At the r²SCAN0 level, Ga4Al3NP6 (space group R3m) shows a calculated band gap of 2.12 eV.

According to B3LYP, orthorhombic Rb$_2$PtSe$_2$ (space group Immm) has a calculated band gap of 2.34 eV.

At the HISS level, rhombohedral CoNi$_2$Cu$_3$Sn$_6$ (space group R-3) shows a calculated band gap of 0.00 eV.

According to DFT-HSE06, tetragonal ordered Mg$_{0.5}$Cd$_{0.5}$Sc$_4$Zr (space group I4/mmm) has a calculated band gap of 0.00 eV.

According to HISS+SOC, Ca2AuCu (space group P4/mmm) has a calculated band gap of 0.00 eV.

At the HSE12s level, tetragonal Sn$_3$Ge$_2$C (space group I-4m2) (+2% uniaxial strain parallel to [001]) shows a calculated band gap of 0.00 eV.

At the r²SCAN+D4 level, In3Al3Sb2As4 (space group P3m1) (at 1 GPa) shows a calculated band gap of 0.67 eV.

At the DD-RSH-CAM level, monoclinic AlInSi$_2$O$_7$ (space group C2) shows a calculated band gap of 7.71 eV.

According to DFT (LDA), Na2MgPbSe4 (space group I-4) (at 1 GPa) (remark: doubtful: it relaxed to a cell whose proportions differ from the given one's by over 8%) has a calculated band gap of 1.04 eV.

At the DFT-HSE06 level, In2PSb (space group C2/m) shows a calculated band gap of 0.00 eV.

At the r²SCAN+SOC level, NiAs-type ScTe (space group P6$_3$/mmc) shows a calculated band gap of 0.00 eV.

According to r²SCAN+SOC, tetragonal ordered In$_{0.2}$Ga$_{0.8}$P$_{0.6}$As$_{0.4}$ (space group I-4m2) has a calculated band gap of 1.23 eV.